Calculations on the aqueous SiHF₂-SiH₃ + H2O reaction assisted by NH₃ (Si–Si cleavage in a cluster model of silicon) (associative pathway, 3 additional explicit waters, etchant concentration 1 mol/L) with ωB97M-V/SMD//B3LYP-D4 (remark: this method missed its lab check) yield a Gibbs energy barrier at 25 °C (largest rise from the reactants or any minimum reached first) of 53.8 kJ/mol, a log10 of the Eyring rate per bond in s⁻¹ (25 °C, 1 mol/L of etchant) of 3.4 and a log10 of the second-order Eyring rate constant per bond in L mol⁻¹ s⁻¹ (25 °C, dilute limit) of 7.5.
Calculations on the oxidation of SiH₃-H at the Si-H bond by aqueous H₂O₂ in the presence of HF (extra explicit H2O: 3, etchant: 1 M and preassociated, oxidation: single-step) with ωB97M-V/C-PCM//B3LYP-D4 (remark: this method missed its lab check) yield a Gibbs energy barrier at 25 °C (largest rise from the reactants or any minimum reached first) of 143.6 kJ/mol and a log10 of the Eyring rate per bond in s⁻¹ (25 °C, 1 mol/L of preassociated etchant) of -12.4.
With PBE0-D3(BJ)/SMD//B3LYP-D4, we obtain for the breaking of the Ge-Si bond in a cluster model of SiGe, Ge(SiH₃)(OH)F-SiH₃, on reaction with HF in the aqueous phase (1 M etchant, 3 more waters treated explicitly, associative channel, distinct from the lowest-lying path found) (remark: this method missed its lab check; ωB97M-V's barriers for Ge and SiGe are far above those from measured etch rates) a Gibbs energy barrier at 25 °C (largest rise from the reactants or any minimum reached first) of 158.4 kJ/mol.
Calculations on wet-chemical oxidation of the Ge-Ge bond in the germanium model cluster GeH₂(OH)-GeH₃ by aqueous H₂O₂ containing NH₃ (3 further explicit H2O molecules, [etchant] 1 M, preassociated, alternative path, multistep oxidation pathway) with PBE0-D3(BJ)/SMD//B3LYP-D4 (remark: this method missed its lab check; ωB97M-V's barriers for Ge and SiGe are far above those from measured etch rates) yield a Gibbs energy barrier at 25 °C (largest rise from the reactants or any minimum reached first) of 99.7 kJ/mol.
Calculations on the aqueous oxidation of the Si-Si bond of SiHF-Si on an edge of a ten-atom cage cut from silicon and capped with H, as on a (100) face (a cluster model of silicon) by H2O2 with F⁻ (3 further explicit waters, etchant at 1 mol/L, its parts already together, multistep oxidation) with r²SCAN-D4/SMD//B3LYP-D4 (remark: this method missed its lab check; B3LYP-D4 and ωB97M-V disagree, so the saddle may be misplaced) yield a Gibbs energy barrier at 25 °C (largest rise from the reactants or any minimum reached first, even off the path) of 36.9 kJ/mol and a log10 of the Eyring rate per bond in s⁻¹ (25 °C, 1 mol/L of preassociated etchant) of 6.3.
With PBE0-D3(BJ)/SMD//B3LYP-D4, we obtain for the cleavage of the Si-N bond in Si(NH₂)F₂-N(SiH₃)₂ (Si3N4 cluster model) by aqueous F⁻ in the presence of NH₄⁺ (1 M pre-complexed etchant, +3 explicit H2O, associative route) (remark: this method missed its lab check; probably overstates the barrier, as another protonated group would leave first; counts from a minimum that may not be reached; ωB97M-V's Si-N barriers are far below those from measured etch rates) a Gibbs energy barrier at 25 °C (largest rise from the reactants or any minimum reached first, even off the path) of 45.6 kJ/mol and a log10 of the Eyring rate per bond in s⁻¹ (25 °C, 1 mol/L of preassociated etchant) of 4.8.
Calculations on Si–C bond cleavage of Si(OH)F₂–CH₂SiH₃, a SiC/SiCO cluster model, by two HF in aqueous solution (associative (A) path, second alternative to the lowest found, 3 added explicit waters, 1 M preassembled etchant) with ωB97M-V/SMD//B3LYP-D4 (remark: this method missed its lab check) yield a Gibbs energy barrier at 25 °C (largest rise from the reactants or any minimum reached first) of 148.2 kJ/mol.
With ωB97M-V/SMD//B3LYP-D4, we obtain for the breaking of the In-As bond in a cluster model of InAs, In(OH)₂(H₂O)-AsH₂, on reaction with HF in the aqueous phase (no further explicit waters, etchant at 1 mol/L, a path on which the metal first binds the new group) (remark: this method missed its lab check; the metal has fewer neighbors than in many solids, so may react far more easily than its film; the metal may hold too few waters; ωB97M-V's barriers on metals are below measured ones) a Gibbs energy barrier at 25 °C (largest rise from the reactants or any minimum reached first, even off the path) of 118.8 kJ/mol and a log10 of the Eyring rate per bond in s⁻¹ (25 °C, 1 mol/L of etchant) of -8.0.
Calculations on HF₂⁻-mediated Ge–O bond breaking with NH₄⁺ participation in the GeO₂ model compound Ge(OH)₃-OGe(OH)₃ in water (1 M pre-complexed etchant, +3 explicit H2O, associative route) with PBE0-D3(BJ)/SMD//B3LYP-D4 (remark: this method missed its lab check) yield a Gibbs energy barrier at 25 °C (largest rise from the reactants or any minimum reached first) of 25.4 kJ/mol and a log10 of the Eyring rate per bond in s⁻¹ (25 °C, 1 mol/L of preassociated etchant) of 8.3.
Calculations on Si-H bond oxidation of an edge SiH-H on an H-terminated ten-silicon cage cluster representing Si(100), by aqueous H₂O₂ with NH₃ (1 mol dm⁻³ preassociated etchant, 3 further water molecules treated explicitly, oxidation in more than one elementary step) with PBE0-D3(BJ)/SMD//B3LYP-D4 (remark: this method missed its lab check) yield a Gibbs energy barrier at 25 °C (largest rise from the reactants or any minimum reached first) of 91.9 kJ/mol and a log10 of the Eyring rate per bond in s⁻¹ (25 °C, 1 mol/L of preassociated etchant) of -3.3.
Calculations on aqueous H₂SO₅ oxidation of the Ge–H bond in the SiGe model cluster GeH₂(SiH₃)–H (extra explicit H2O: 3, etchant: 1 M and preassociated, oxidation: single-step) with ωB97M-V/C-PCM//B3LYP-D4 (remark: this method missed its lab check; B3LYP-D4 and ωB97M-V disagree, so the saddle may be misplaced; probably too high, as this functional overestimates saddles with a long O-O bond; ωB97M-V's barriers for Ge and SiGe are far above those from measured etch rates) yield a Gibbs energy barrier at 25 °C (largest rise from the reactants or any minimum reached first) of 148.6 kJ/mol and a log10 of the Eyring rate per bond in s⁻¹ (25 °C, 1 mol/L of preassociated etchant) of -13.2.
With r²SCAN-D4/SMD//B3LYP-D4, we obtain for the aqueous cleavage of the Si-O bond of Si(OH)3-OPO(OH)2 (a cluster model of phosphosilicate glass) by HF2⁻ with NH4⁺ (1 M pre-complexed etchant, +3 explicit H2O, associative route) (remark: this method missed its lab check) a Gibbs energy barrier at 25 °C (largest rise from the reactants or any minimum reached first) of 32.7 kJ/mol and a log10 of the Eyring rate per bond in s⁻¹ (25 °C, 1 mol/L of preassociated etchant) of 7.1.
Calculations on the aqueous cleavage of the Si-O bond of Si(CH3)3-OH (a cluster model of a low-k organosilicate) by OH⁻ (associative pathway, 3 additional explicit waters, etchant concentration 1 mol/L) with r²SCAN-D4/SMD//B3LYP-D4 (remark: this method missed its lab check) yield a Gibbs energy barrier at 25 °C (largest rise from the reactants or any minimum reached first) of 75.8 kJ/mol and a log10 of the Eyring rate per bond in s⁻¹ (25 °C, 1 mol/L of etchant) of -0.5.
With ωB97M-V/C-PCM//B3LYP-D4, we obtain for Si–N bond cleavage by aqueous OH⁻ in the silicon nitride cluster model SiF₃-N(SiH₃)₂ (associative pathway, 4 additional explicit waters, etchant concentration 1 mol/L) (remark: this method missed its lab check; ωB97M-V's Si-N barriers are far below those from measured etch rates) a Gibbs energy barrier at 25 °C (largest rise from the reactants or any minimum reached first) of 82.7 kJ/mol and a log10 of the Eyring rate per bond in s⁻¹ (25 °C, 1 mol/L of etchant) of -1.7.
Calculations on the oxidative attack of aqueous ClO⁻ on the Ge–Si bond of the Ge(SiH₃)₃–SiH₃ cluster model of SiGe (reactants plus 3 explicit H2O, etchant conc. 1 M, multistep oxidative route) with r²SCAN-D4/SMD//B3LYP-D4 (remark: this method missed its lab check; only the oxidant's O transfer was searched, and its Cl transfer may be much faster; ωB97M-V's barriers for Ge and SiGe are far above those from measured etch rates) yield a Gibbs energy barrier at 25 °C (largest rise from the reactants or any minimum reached first) of 44.3 kJ/mol and a log10 of the Eyring rate per bond in s⁻¹ (25 °C, 1 mol/L of etchant) of 5.0.
With PBE0-D3(BJ)/SMD//B3LYP-D4, we obtain for the aqueous oxidation of the Si-Si bond of SiF-Si at a corner of a ten-atom cage cut from silicon and capped with H, as on a (111) face (a cluster model of silicon) by H2SO5 (3 further explicit waters, etchant at 1 mol/L, its parts already together, one-step oxidation) (remark: this method missed its lab check) a Gibbs energy barrier at 25 °C (largest rise from the reactants or any minimum reached first) of 101.5 kJ/mol and a log10 of the Eyring rate per bond in s⁻¹ (25 °C, 1 mol/L of preassociated etchant) of -5.0.